Simulation summary

Crystal  Space group  Functional  Result
Y3AsO7  Cmcm  r2SCAN  m_e*[100] 0.71 m_e; electron effective mass along [010] 0.74 m_e; conduction-band effective mass along c 0.82 m_e
BeNa2GeO4  P2_1/c  r2SCAN  m_e* at 26° from the (100) plane normal 0.48 m_e; electron effective mass perpendicular to that direction 0.44 m_e
AuI3  P-1  r2SCAN+rVV10  electron effective mass at 12° from [101] 0.27 m_e; electron effective mass at 4° from [1−10] 0.45 m_e
BaSnO6H6  P2_1/c  r2SCAN  m_e* (2° from [001]) 0.46 m_e; m_e* at 2° from the (100) plane normal 0.48 m_e; electron effective mass along [010] 0.48 m_e
PaPtRbS3  Cmcm  r2SCAN+rVV10  m_e*[100] 3.9 m_e; conduction-band effective mass along c 50 m_e
Fr5HBr4  I4/mmm  r2SCAN+rVV10  in-plane (ab) electron effective mass 0.36 m_e; conduction-band effective mass along c 6.5 m_e
C14H8N6O2  P2_1/c  r2SCAN+rVV10  m_e* at 2° from the (100) plane normal 3.6 m_e; electron effective mass along [010] 12 m_e; m_e* (2° from [001]) 16 m_e
monazite-type NdAsO4  -  r2SCAN  m_e* at 18° from the (100) plane normal 0.47 m_e; electron effective mass along [010] 0.50 m_e; m_e* (18° from [001]) 0.52 m_e
CH3NH3C4H5O6  P1  r2SCAN+rVV10  m_e* (6° from [001]) 5.4 m_e; m_e* at 9° from the (100) plane normal 7.2 m_e
ReHg2Br8  C2/m  r2SCAN+rVV10  electron effective mass along [010] 16 m_e; electron effective mass at 6° from [101] 17 m_e; electron effective mass m_e* at 22° from the (001) normal 23 m_e
RhCuO2  P6_3/mmc  r2SCAN  in-plane (ab) electron effective mass 0.64 m_e; conduction-band effective mass along c 0.55 m_e
Ir2RaO6  P-31m  r2SCAN  in-plane (ab) electron effective mass 0.73 m_e; conduction-band effective mass along c 3.4 m_e